Compound & Symmetry & Functional & Result \\
\hline
SrTeSe2 & Pmn21 & r2SCAN+rVV10 & electron DOS mass m$_{de}$ 0.68 mₑ; effective density of states in the conduction band at 300 K 1.4e+19 cm⁻³; E$_{CB2}$ − E$_{CB1}$ 0.05 eV; hole mass 0.61 mₑ; density of states effective mass of holes 1.9 mₑ; N$_v$ at 300 K 6.8e+19 cm⁻³ \\
Ba12Ag6In & Im-3 & r2SCAN & principal EFG component V$_{zz}$ at the Ba site -4.60 ×10²¹ V/m²; (V$_{xx}$ − V$_{yy}$)/V$_{zz}$ at the Ba site 0.85; absolute value of eQV_zz/h at the barium nucleus 26.3 MHz; highest Ba NQR frequency 14.6 MHz; principal EFG component V$_{zz}$ at the Ag site 7.57 ×10²¹ V/m²; (V$_{xx}$ − V$_{yy}$)/V$_{zz}$ at the Ag site 0.31 \\
Ni$_4$Au$_2$Ge$_7$ & C2/m & r2SCAN & L* value 82; CIELAB red-green coordinate a* -1; CIE 1976 b* coordinate 2; C*$_{ab}$ 2 \\
Ti$_5$Au & Cmmm & r2SCAN & net magnetization 0.0 μB per atom \\
GaCr$_3$S$_5$ & P1 & r2SCAN & onset of opposite-spin states below the top of the valence band 0.15 eV; width of the fully spin-polarized energy window above the CBM 0.19 eV \\
Ti$_3$CrIn$_2$C$_2$ & P3m1 & r2SCAN & average Bader volume of Ti 10.2 Å^3; average Bader volume of Cr 10.7 Å^3; average Bader volume of In 25.0 Å^3; average Bader volume of C 13.0 Å^3 \\
Sc$_{12}$Ni$_6$Sn & Im$\bar{3}$ & r2SCAN & density of states at the Fermi level 1.07 per eV per atom \\
Sc$_3$IrO & Cmcm & r2SCAN & bare plasma frequency ω$_{pl}$ 2.37 eV; rms Fermi velocity ⟨v_F²⟩^(1/2) 2.28 ×10⁵ m/s; bulk resistivity × electron mean free path 21.6 ×10⁻¹⁶ Ω m²; smallest principal plasma frequency 1.87 eV; maximum Drude plasma frequency 2.66 eV; product of bulk resistivity and mean free path (ρ$_{0λ}$) along the optimal axis 17.3 ×10⁻¹⁶ Ω m² \\
monoclinic C₂H₄AgN₅O₅ & Cc & r2SCAN+rVV10 & bulk modulus B 28 GPa \\
Ca2CoRhN2 & Pmmm & r2SCAN & avg. Bader charge (Ca) 1.44 e; avg. Bader charge (Co) 0.25 e; avg. Bader charge (Rh) -0.18 e; avg. Bader charge (N) -1.48 e \\
Sr$_2$Cu$_7$Al$_{12}$ & P$\bar{3}$ & r2SCAN & bare plasma frequency ω$_{pl}$ 4.47 eV; rms Fermi velocity ⟨v_F²⟩^(1/2) 6.57 ×10⁵ m/s; bulk resistivity × electron mean free path 17.1 ×10⁻¹⁶ Ω m²; smallest principal plasma frequency 3.92 eV; maximum Drude plasma frequency 5.41 eV; product of bulk resistivity and mean free path (ρ$_{0λ}$) along the optimal axis 11.9 ×10⁻¹⁶ Ω m² \\
RbSb$_2$(PO$_4$)(SO$_4$)$_2$ & P$\bar{1}$ & r2SCAN & per-atom electron population of the occupied Rb(4p) states 6.0; occupied Rb 4p band center relative to the valence band maximum -8.33 eV; per-atom electron population of the occupied Sb(5s) states 1.7; occupied Sb 5s band center relative to the valence band maximum -5.62 eV; per-atom electron population of the occupied Sb(5p) states 1.4; occupied Sb 5p band center relative to the valence band maximum -4.61 eV \\
Hf$_2$NiPd$_3$Al$_2$ & P3m1 & r2SCAN & DOS at E$_F$ with SOC 0.58 per eV per atom \\
C18H22N2O6 & C2 & r2SCAN+rVV10 & average Bader volume of C 8.0 Å^3; average Bader volume of H 6.3 Å^3; average Bader volume of O 16.3 Å^3; average Bader volume of N 10.8 Å^3 \\
AlCrF6 & Fm-3m & r2SCAN+U & crystallographic density D$_x$ 3.16 g/cm3 \\
TlCr$_2$Se$_4$ & P2/m & r2SCAN+rVV10 & cell volume per atom 25 Å³ per atom \\
Ba3InGe & C2/m & r2SCAN & average Bader volume of Ba 34.5 Å^3; average Bader volume of In 52.9 Å^3; average Bader volume of Ge 44.6 Å^3 \\
CaRuO4 & Pbcn & r2SCAN & ratio of bulk to shear moduli (K/G) 3.89; v$_l$ 5.16 km/s; transverse sound velocity 2.26 km/s; Debye-averaged speed of sound 2.55 km/s; T$_{Debye}$ 322 K; minimum phonon thermal conductivity 0.97 W/(m K) \\
Y$_2$Ni$_2$Zn & C2/c & r2SCAN & reflectance (λ = 450 nm) 56 %; reflectance (λ = 550 nm) 56 %; reflectance (λ = 633 nm) 58 %; reflectance (λ = 650 nm) 58 % \\
Tl2PbBr2F2 & I4/mmm & r2SCAN+rVV10 shifted to the HSE06 gap & n(0) 2.13; ε$_{inf}$ 4.55; refractive index n (λ = 589 nm) 2.23; long-wavelength refractive-index anisotropy 0.192; refractive-index anisotropy at 589 nm 0.238; V$_d$ 15 \\
Sc$_5$Mg$_2$Rh$_2$Ga & P4/mbm & r2SCAN & principal EFG component V$_{zz}$ at the Ga site 4.09 ×10²¹ V/m²; (V$_{xx}$ − V$_{yy}$)/V$_{zz}$ at the Ga site 0.00; absolute value of eQV_zz/h at the gallium nucleus 16.9 MHz; highest Ga NQR frequency 8.46 MHz \\
TiRhPd$_2$ & P4/mmm & r2SCAN & G 98.8 GPa; Young's modulus E 257 GPa; Poisson ratio 0.30; crystallographic density D$_x$ 10.4 g/cm3; modulus of hydrostatic compression 215 GPa; A$_U$ 0.41 \\
AsSeS & C2/m & r2SCAN+rVV10 & principal EFG component V$_{zz}$ at the S site 19.3 ×10²¹ V/m²; (V$_{xx}$ − V$_{yy}$)/V$_{zz}$ at the S site 0.36; absolute value of eQV_zz/h at the sulfur nucleus 32.4 MHz; highest S NQR frequency 16.5 MHz \\
Ni$_6$ZnAl & P$\bar{6}$m2 & r2SCAN & nearest-neighbour Ni–Ni distance 2.46 Å; nearest-neighbour Ni–Al distance 2.50 Å; nearest-neighbour Ni–Zn distance 2.50 Å \\
HgSnCl$_4$ & C2/c & r2SCAN+rVV10 & conduction-band mass along the layers 0.60 mₑ; electron DOS mass m$_{de}$ 1.6 mₑ; effective density of states in the conduction band at 300 K 5.1e+19 cm⁻³; E$_{CB2}$ − E$_{CB1}$ 0.59 eV; hole mass 4.2 mₑ; hole mass m$_h$ along the layers 3.6 mₑ \\
HfVO$_4$ & P2/c & HSE06 & largest magnitude of the magnetisation integrated over one V-centred atomic sphere 0.78 μ_B \\
BiVS$_2$ & P$\bar{1}$ & r2SCAN & resistivity–mean free path product along the worst axis 182 ×10⁻¹⁶ Ω m² \\
orthorhombic YMn₂O₅ & No. 55 & r2SCAN+U & electron effective mass 4.70 mₑ \\
Sr$_3$Zn$_8$Al$_3$ & Immm & r2SCAN & ΔH$_f$ -0.2 eV/atom \\
Ti2NbO6 & P-31m & r2SCAN & average spin moment per Ti atom including induced moments 0.46 μ_B \\
Y$_3$GeTe$_2$ & C2/c & r2SCAN+rVV10 & per-atom electron population of the occupied Y(4d) states 2.1; per-atom electron population of the occupied Ge(4s) states 1.4; E$_F$-referenced center of mass of the occupied Ge 4s partial DOS -8.48 eV; per-atom electron population of the occupied Ge(4p) states 3.3; E$_F$-referenced center of mass of the occupied Ge 4p partial DOS -2.01 eV; per-atom electron population of the occupied Te(5s) states 1.6 \\
Sc$_5$Bi$_2$Sb$_2$ & Cmce & r2SCAN & principal EFG component V$_{zz}$ at the Bi site -15.8 ×10²¹ V/m²; (V$_{xx}$ − V$_{yy}$)/V$_{zz}$ at the Bi site 0.88; absolute value of eQV_zz/h at the bismuth nucleus 161 MHz; highest Bi NQR frequency 25.1 MHz; principal EFG component V$_{zz}$ at the Sb site 4.73 ×10²¹ V/m²; (V$_{xx}$ − V$_{yy}$)/V$_{zz}$ at the Sb site 0.15 \\